First-principles data

At the transition-state theory with Eckart tunneling on ωB97M-V//ωB97X-D3(BJ) level, the gas-phase reaction Hf(MeCp)2(CH3)2 + cyclo[OSiH2OSiH2] → Hf(OSiH2OSiH2(cyclo[C(CH3)CHCHCHCH]))(MeCp)(CH3)2 (second reactant: a molecular model of a siloxane ring of two Si; surface modeled: silica) (remark: not checked against measurements; part of the path wasn't followed, so the barrier may be higher) shows a log10 of the reaction probability per collision (100 °C, high-pressure limit) of -17.4, a log10 of the reaction probability per collision (200 °C, high-pressure limit) of -15.0, a log10 of the reaction probability per collision (300 °C, high-pressure limit) of -13.4 and a log10 of the reaction probability per collision (400 °C, high-pressure limit) of -12.2.

At the r²SCAN ΔSCF on r²SCAN+rVV10 geometries level, an I atom (bonded to 2 Ni of the surface) of reacted HfI4 (split into HfI2 (on Ni and Si), I (on Ni) and I (on Si)) on pristine (010) facet of Pnma NiSi (smallest lattice constant b) (coverage 0.89 × 10¹⁴ cm⁻²) (remark: not checked against measurements; the thin slab distorts; the surface is metastable, as it has a lower form; other products may be lower) shows a core-level I 3d5/2 binding-energy shift (relative to I bonded to Hf in gaseous HfI4, after adding the adsorbate-free surface's work function) of -2.72 eV, an initial-state part of the I 3d5/2 shift (relative to I bonded to Hf in gaseous HfI4, after adding the adsorbate-free surface's work function) of -0.19 eV and a final-state (screening) part of the I 3d5/2 shift (relative to I bonded to Hf in gaseous HfI4, after adding the adsorbate-free surface's work function) of -2.53 eV.

At the r²SCAN+rVV10 level, a single Mg adatom on 4H-SiC(0001) with one H bonded to each top Si atom shows a distance to the nearest H atom (at the easiest hop's saddle) of 3.18 Å, a height above the clean surface's outermost atom (at the easiest hop's saddle) of 3.16 Å, a Bader charge (at the easiest hop's saddle) of 0.04 e and a magnitude of its Hirshfeld spin moment (at the easiest hop's saddle) of 0.00 μB.

According to ωB97X-D3(BJ), the reactant complex of the gas-phase reaction Ru(dmpd)2 + C6H5OH → Ru(OC6H5)(dmpd) + Hdmpd (singlet; second reactant: a molecular model of a phenolic hydroxyl; surface modeled: an oxidised carbon mask, or a resist; Hdmpd: 2,4-dimethyl-1,3-pentadiene, dmpd: 2,4-dimethylpentadienyl) has a Ru-C distance (bond that the reaction breaks) of 2.16 Å, a Ru-C Mayer bond order (bond that the reaction breaks) of 2.83, a H-O distance (bond that the reaction breaks) of 0.98 Å, a H-O Mayer bond order (bond that the reaction breaks) of 0.88, a Ru-O distance (bond that the reaction forms) of 3.73 Å and a Ru-O Mayer bond order (bond that the reaction forms) of 0.00.

At the GGA-PBEsol level, copper substituted for molybdenum at the (103)[010] symmetrical tilt grain boundary in C11b-structured MoSi2 (1 solute atom per 0.99 nm²) (remark: not checked against measurements) shows a segregation energy from a substitutional site in bulk MoSi2 (negative if bound) (most stable site) of -0.61 eV.

At the LAK on r²SCAN geometries level, an O atom (bonded to 3 In and 1 Zn; 3.55 Å from the defect) at an O vacancy holding one H (charge +1; as H on metal; the missing O was bonded to 1 In, 2 Ga and 1 Zn; nearest metals Ga at 1.9 Å, In at 2.4 Å, Zn at 2.5 Å, Ga at 2.6 Å and Ga at 3.5 Å) in amorphous multicomponent oxide with In, Ga and Zn cations in a mole ratio of 3:2:1 (remark: such values missed their lab check; a learned potential made the glass) shows a quadrupole coupling C_Q of ¹⁷O of -1.84 MHz.

At the B3LYP-D4/C-PCM level, the intermediate on the aqueous ClO⁻ oxidation pathway for the Ge-Si bond of the GeH(OH)2-SiH3 cluster representing SiGe (3 further explicit waters, etchant at 1 mol/L, multistep oxidation; at this point: with the bond whole) shows a Ge-Si distance (bond to the leaving group) of 2.562 Å.

According to r2SCAN meta-GGA, a complex of substitutional Y on the Hf site and H in an interstitial position (Y_Hf–H_i) in ordered Hf0.5Zr0.5O2 [Pc, #7] (ferroelectric orthorhombic phase with alternating (001) planes of Hf and Zr, q = 0) has a Bader charge of Hf (one atom 4.1 Å from the defect's centre) of 2.65 e, a Bader charge of O (one atom 4.7 Å from the defect's centre) of -1.34 e and a Bader charge of O (one atom 4.9 Å from the defect's centre) of -1.33 e.